DFT results

crystal & case & method & remark & result \\
\hline
Ga in place of one Ir atom 3.5 Å below the Si-terminated IrSi(011) surface & axes b < a < c & rev-vdW-DF2 & a whole plane shifted sideways, so it may depend on the slab's size & h_Ga above the clean-surface top atomic plane -3.28 Å; off-site relaxation distance of gallium 0.24 Å; nearest Ga–Si separation 2.51 Å; nearest Ga–Ir separation 2.64 Å; Bader charge on Ga 0.52 e; maximal displacement magnitude among host atoms 0.41 Å \\
amorphous indium gallium zinc oxide with an atomic ratio of In:Ga:Zn = 4:2:3 & O atom (bonded to 2 In and 2 Zn; 3.20 Å from the defect) at interstitial H (charge +1; as a hydroxyl; nearest metals Ga at 2.4 Å, Zn at 2.5 Å, In at 2.5 Å, Zn at 2.7 Å and In at 2.7 Å) & LAK on r2SCAN geometries & such values missed their lab check; a learned potential made the glass & ¹⁷O C_Q 1.91 MHz \\
an isolated pair of neutral Mn and Nb atoms & lowest electronic state found, relative to the separate atoms & scalar-relativistic r2SCAN & not checked against measurements & energy relative to the separated atoms at R = 0.6 Å 942.6 eV; energy relative to the separated atoms at R = 0.7 Å 525.4 eV; energy relative to the separated atoms at R = 0.8 Å 289.1 eV; energy relative to the separated atoms at R = 0.9 Å 162.9 eV; energy relative to the separated atoms at R = 1 Å 93.29 eV; energy relative to the separated atoms at R = 1.1 Å 53.14 eV \\
clean Si(111)-2×2 with adatoms & band of the symmetric B-H stretch of BH2 bonded to Si (one mode per cell) at the reacting site after the step BH3(g) → BH2* + H* (at an adatom and the nearest rest atom (bare Si and bare Si)), 1.5 nm² cell & DFT-PBEsol & not checked against measurements; the product may have lower forms; rough, from few k-points & per-cell infrared absorption intensity summed over x and y in the surface plane 95 km/mol \\
amorphous In-Zn mixed oxide with a molar In-to-Zn ratio of 1:1 & In atom (bonded to 5 O and 1 H; to 6 O without the defect; 2.14 Å from the defect) at an O vacancy holding one H (charge +1; as H on metal; the missing O was bonded to 3 In and 1 Zn; nearest metals Zn at 2.0 Å, In at 2.2 Å, In at 2.2 Å, In at 2.7 Å and Zn at 3.3 Å) & DFT-r2SCAN & not checked against measurements; a learned potential made the glass; without the cell's charged background, about 0.2 eV higher per unit of positive charge; with the core hole its sign may differ & initial-state In 1s core-level shift (CLS) from the mean In binding energy in the defect-free film 0.37 eV; initial-state In 1s core-level shift (CLS) from the same atom's binding energy in the pristine structure 0.33 eV \\
polar orthorhombic Hf$_{0.5}$Zr$_{0.5}$O$_2$ (space group 29) with cation-site Mg at 3.12% and compensating O vacancies on 1.56% of the O sublattice & clamped to the polar phase's (001) plane at -3% biaxial strain, in its own lowest orientation, one quasi-random Zr16Hf15MgO63 cell & r2SCAN+rVV10 & - & average effective coordination number of Mg 5.5; mean bond length around Mg 2.099 Å; average effective coordination number of Hf 6.7; mean bond length around Hf 2.119 Å; average effective coordination number of Zr 6.7; mean bond length around Zr 2.133 Å \\
amorphous InGaZnO$_4$ bearing 6.9 OH groups per square nanometer & surface Zn atom (bonded to 4 O; 1.1 Å below the adsorbate-free surface's top heavy atom) beside intact adsorbed MoF6, coverage 0.86 per nm² & PBEsol ΔSCF on r2SCAN+rVV10 geometries & its lab check passed, but had no case like this; one small patch, and a learned potential made the glass; the surface is metastable, as it has a lower form; at best metastable, as a reacted form is lower; a bond of the surface opens & Zn 2p3/2 chemical shift referenced to the substrate's own Zn 2p3/2 line 1.02 eV \\
SiH$_2$F$_2$* → SiHF$_2$* + H* on Ru(0001) & - & optB88-vdW//rev-vdW-DF2 & the same calculation in rev-vdW-DF2 missed its lab check; it probably has a faster way to split; no saddle was found on the path; a reactant or product has no intact minimum & apparent barrier along the proposed path, referenced to the gas-phase reactant -0.27 eV \\
a (001) superlattice of rutile TiO2 and HfO2 & 3 and 1 cation planes in turn, stress-free, space group Imma & DFT-PBEsol & not checked against measurements & computed energy band gap 2.12 eV \\
Ti on Hf's site in a stack of amorphous HfO2 between TiN(001) electrodes with 5.2 more O per nm² & 2.6 Å from the electrode's outer plane at interface 1, at a site bonded to 1 N + 7 O, 8.6×10¹³ per cm² & DFT-r2SCAN & one site in one model; not checked against measurements & formation energy at the electrode's Fermi level (against hcp Ti and hcp Hf) 1.73 eV \\
beryllium-doped wurtzite ZnO (4.17% of cation sites) & stress-free, one quasi-random Zn46Be2O48 cell & DFT (LDA) & the same calculation in r2SCAN+rVV10 missed its lab check & high-frequency dielectric constant perpendicular to the c axis 4.84; optical dielectric constant along the c-axis 4.92 \\
gaseous Rh(O2CH) & name: (formato)rhodium & ωB97M-V//ωB97X-D3(BJ) & - & change in cation energy upon geometry optimization from the neutral structure -0.57 eV \\